Crystal; Symmetry; Case; Theory; Remark; Result
Ti; P6_3/mmc; H_{i} defect, ground-state configuration, H adjacent to 6 Ti; r²SCAN; rough, from a coarse k-mesh; relaxation volume 2.1 Å3
corundum (Al2O3); -; C_{Al}-C_{Al} associate, minimum-energy configuration at every charge state; DD-r²SCAN; not checked against measurements; "relaxation volume at charge +2, Fermi level at the top of the valence band 2.2 Å3; relaxation volume ΔV_rel of the +2 charge state, Fermi energy at the conduction band edge 18.3 Å3; formation energy shift per percent of tensile biaxial (001) strain, q = +2, at EF = EV 340 meV/%; minimum ∂E_form/∂ε over orientations, uniaxial tension along [100] with lateral relaxation, charge state +2, Fermi level at Ev 71 meV/%; max. dE_f/dε over orientations (uniaxial stress ∥ [100], tensile ε > 0, q = +2, EF = E_VBM) 157 meV/%"
monoclinic Ga2O3; -; Cr_{Ga} defect, minimum-energy configuration at every charge state; HSE; not checked against measurements; "relaxation volume at charge +2, Fermi level at the top of the valence band 1.3 Å3; relaxation volume ΔV_rel of the +2 charge state, Fermi energy at the conduction band edge 16.1 Å3"
Ni3Si; Pm-3m; Ni_{Si} defect; r²SCAN; -; "relaxation volume in a 128-site supercell 1.3 Å3; QTAIM charge of the Ni antisite atom 0.13 e; magnetic moment of the antisite Ni atom 1.03 Bohr magnetons"
anatase TiO2; -; N_{O}-Al_{Ti} associate, minimum-energy configuration at every charge state; DD-r²SCAN; "the pair may not be bound; not checked against measurements"; "relaxation volume at charge -2, Fermi level at the top of the valence band -1.0 Å3; relaxation volume ΔV_rel of the -2 charge state, Fermi energy at the conduction band edge -0.6 Å3; formation energy shift per percent of tensile biaxial (001) strain, q = -2, at EF = EV -121 meV/%; minimum ∂E_form/∂ε over orientations, uniaxial tension along [100] with lateral relaxation, charge state -2, Fermi level at Ev -70 meV/%; max. dE_f/dε over orientations (uniaxial stress ∥ [100], tensile ε > 0, q = -2, EF = E_VBM) -27 meV/%"
Co; Fm-3m; oxygen hopping between interstitial positions, ferromagnetic, highest transition state on the 3D diffusion path, O with 4 Co neighbors; RPBE; rough, from a coarse k-mesh; relaxation volume 11.6 Å3
4H-SiC; -; Be_{Si} defect, minimum-energy configuration at every charge state; r²SCAN; not checked against measurements; "relaxation volume at charge -2, Fermi level at the top of the valence band -0.6 Å3; relaxation volume ΔV_rel of the -2 charge state, Fermi energy at the conduction band edge -1.3 Å3; formation energy shift per percent of tensile biaxial (001) strain, q = -2, at EF = EV 80 meV/%; slope of defect formation energy vs. tensile strain, uniaxial stress along [100], charge -2, Fermi level at the valence band edge 32 meV/%"
c-Si; -; interstitial vanadium, in the lowest-energy configuration along its migration path; r²SCAN; this method missed its lab check; "relaxation volume at charge +2, Fermi level at the top of the valence band 7.7 Å3; relaxation volume ΔV_rel of the +2 charge state, Fermi energy at the conduction band edge 2.0 Å3"
monoclinic ZrO2; -; v_{O}-Al_{Zr} associate, minimum-energy configuration at every charge state; HSE; not checked against measurements; "relaxation volume at charge +1, Fermi level at the top of the valence band -3.6 Å3; relaxation volume ΔV_rel of the +1 charge state, Fermi energy at the conduction band edge -4.2 Å3; formation energy shift per percent of tensile biaxial (001) strain, q = +1, at EF = EV 168 meV/%; slope of defect formation energy vs. tensile strain, uniaxial stress along [100], charge +1, Fermi level at the valence band edge 43 meV/%"
wurtzite GaN; -; Au_{i} defect, minimum-energy configuration at every charge state; r²SCAN; not checked against measurements; "relaxation volume at charge +2, Fermi level at the top of the valence band 25.5 Å3; relaxation volume ΔV_rel of the +2 charge state, Fermi energy at the conduction band edge 36.9 Å3; formation energy shift per percent of tensile biaxial (001) strain, q = +2, at EF = EV -530 meV/%; minimum ∂E_form/∂ε over orientations, uniaxial tension along [100] with lateral relaxation, charge state +2, Fermi level at Ev -204 meV/%; max. dE_f/dε over orientations (uniaxial stress ∥ [100], tensile ε > 0, q = +2, EF = E_VBM) -129 meV/%"
Al; Fm-3m; Pd on Al's site next to a vacancy of Al, in the lowest form on its migration path; GGA-PBEsol; "a rival form or path lies close; this method missed its lab check"; relaxation volume -10.7 Å3
cubic GaAs; -; Sn_{Ga} defect, minimum-energy configuration at every charge state; DD-r²SCAN; -; "relaxation volume at charge +1, Fermi level at the top of the valence band 12.2 Å3; relaxation volume ΔV_rel of the +1 charge state, Fermi energy at the conduction band edge 30.5 Å3; formation energy shift per percent of tensile biaxial (001) strain, q = +1, at EF = EV -66 meV/%; slope of defect formation energy vs. tensile strain, uniaxial stress along [110], charge +1, Fermi level at the valence band edge -32 meV/%"
YSi; Cmcm; off-center Si on the Y site; r²SCAN; -; "relaxation volume in a 192-site supercell -1.7 Å3; shortest defect–Si distance 2.50 Å; displacement of the Si defect atom from its site center 0.87 Å; Q_Bader(Si), defect atom -0.39 e"
diamond (C); -; H_{i} defect, minimum-energy configuration at every charge state; HSE; -; "defect relaxation volume for q = 0 4.9 Å3; rate of change of formation energy with (001) in-plane biaxial tensile strain at charge 0 -252 meV/%; dE_f/dε for uniaxial stress ∥ [110] (ε > 0 in tension, q = 0, min. over orientations) -233 meV/%; dE_f/dε for uniaxial stress ∥ [110] (ε > 0 in tension, q = 0, max. over orientations) -17 meV/%"
w-AlN; -; Hf_{Al} defect, minimum-energy configuration at every charge state; HSE; not checked against measurements; "relaxation volume at charge +1, Fermi level at the top of the valence band 7.9 Å3; relaxation volume ΔV_rel of the +1 charge state, Fermi energy at the conduction band edge 14.9 Å3; formation energy shift per percent of tensile biaxial (001) strain, q = +1, at EF = EV -108 meV/%; slope of defect formation energy vs. tensile strain, uniaxial stress along [100], charge +1, Fermi level at the valence band edge -38 meV/%"
Cu; Fm-3m; Ru on Cu's site; r²SCAN; -; "relaxation volume in a 216-site supercell 3.1 Å3; shortest defect–Cu distance 2.56 Å; Q_Bader(Ru), defect atom -0.25 e"
beta-Si3N4; -; Hg_{Si} defect, minimum-energy configuration at every charge state; DD-r²SCAN; not checked against measurements; "relaxation volume at charge -2, Fermi level at the top of the valence band 17.2 Å3; relaxation volume ΔV_rel of the -2 charge state, Fermi energy at the conduction band edge 12.7 Å3; formation energy shift per percent of tensile biaxial (001) strain, q = -2, at EF = EV -412 meV/%; minimum ∂E_form/∂ε over orientations, uniaxial tension along [100] with lateral relaxation, charge state -2, Fermi level at Ev -164 meV/%; max. dE_f/dε over orientations (uniaxial stress ∥ [100], tensile ε > 0, q = -2, EF = E_VBM) -38 meV/%"
WC-type TaN; -; v_{Ta}-Ti_{Ta} associate, in the lowest-energy configuration along its migration path; r²SCAN; not checked against measurements; "relaxation volume -5.3 Å3; solute local moment 0.0 Bohr magnetons; defect-induced change in total magnetic moment 0.7 Bohr magnetons"
wurtzite ZnO; P63mc; F on O's site next to a vacancy of O, in the lowest form on its migration path; GGA-PBEsol; "a rival form or path lies close; not checked against measurements"; "relaxation volume at charge +1, Fermi level at the top of the valence band -4.3 Å3; relaxation volume ΔV_rel of the +1 charge state, Fermi energy at the conduction band edge -2.7 Å3"
Ru; P63/mmc; interstitial P; r²SCAN; -; "relaxation volume in a 216-site supercell 19.0 Å3; shortest defect–Ru distance 2.14 Å; Q_Bader(P), defect atom 0.11 e"
C54-TiSi2; -; Mn_{Ti} defect; RPBE; not checked against measurements; "relaxation volume -8.7 Å3; solute local moment 0.0 Bohr magnetons; defect-induced change in total magnetic moment 0.0 Bohr magnetons; biaxial strain coefficient of the formation energy, (001) plane, tensile strain positive 119 meV/%; ∂E_form/∂ε for [100] uniaxial loading with free lateral relaxation, tensile strain positive 58 meV/%"
ZrHfO4; Pc; v_{O}-Si_{Hf} associate, chemically ordered alloy, most stable configuration at every charge state; r²SCAN; not checked against measurements; "defect relaxation volume for q = 0 5.2 Å3; rate of change of formation energy with (001) in-plane biaxial tensile strain at charge 0 -60 meV/%; slope of defect formation energy vs. axial tensile strain, uniaxial stress in the [100] direction, q = 0 -42 meV/%"
monoclinic HfO2; P2_1/c; H_{i} defect, minimum-energy configuration at every charge state; DD-r²SCAN; not checked against measurements; "relaxation volume at charge -1, Fermi level at the top of the valence band 4.3 Å3; relaxation volume ΔV_rel of the -1 charge state, Fermi energy at the conduction band edge 3.1 Å3; formation energy shift per percent of tensile biaxial (001) strain, q = -1, at EF = EV -85 meV/%; slope of defect formation energy vs. tensile strain, uniaxial stress along [100], charge -1, Fermi level at the valence band edge -94 meV/%"
TaAl3; I4/mmm; Al_{Ta} defect, Al3Ti-type structure; r²SCAN; -; "relaxation volume in a 108-site supercell 3.6 Å3; QTAIM charge of the Al antisite atom 0.12 e"